Within DFT (PBE), the (010) Pb₂Si surface (space group Imm2, No. 44) (13.9 Å thick layer) (remark: doubtful: the cells may differ in a second way, such as a distortion that only some of them made, so their differences needn't come from the stated change) is found to have an electron work function of 3.6 eV.
Within DFT (PBE), AsIn₄P₂Sb (space group Cm, No. 8) is found to have a unit cell dimension a of 14.47 angstrom, a lattice parameter b of 4.365 angstrom, a lattice parameter c of 7.580 angstrom, a calculated density of 5.055 g cm⁻³, an average nearest-neighbor distance ⟨d_NN⟩ of 2.624 angstrom and a β (conventional cell) of 100.0 deg.
The (010) surface of InGa4P3As2 (space group Cm) (5.9 Å film) was studied in DFT (LDA), where its calculated band gap equals 0.3 eV.
Within hybrid DFT (HSE06), a sheet of ordered SnS₀.₂₅Se₁.₇₅ (space group Pm, No. 6) (2 monolayers) (remark: doubtful) is found to have an ionization energy of 6.5 eV.
A neutral Li interstitial defect in C (space group R3̄m, No. 166) (36-atom supercell, referenced to the pure elements) was studied in optB86b-vdW (remark: doubtful: it includes the strain energy of another functional's geometry), where its defect formation energy equals -0.6 eV.
Within DFT (PBEsol), the (010) double perovskite La₂MgO₆Ti surface (5.6 Å thick layer) is found to have a CBM depth below vacuum of 1.9 eV.
Within SCAN, Se replacing S in Li₃NbS₄ (space group P4̄3m, No. 215) (substituted fraction x = 1/16) is found to have a calculated max. energy gap near E_F of 3.037 eV and a calculated HOMO-LUMO gap of 3.037 eV.
the (101̄0) 2H-SZn surface (9.8 Å thick layer) was studied in DFT (LDA), where its calculated band gap equals 2.3 eV. Measurements on bulk SZn (2H, P63mc) find a band gap of 3.91 eV (2 K, gap at Gamma).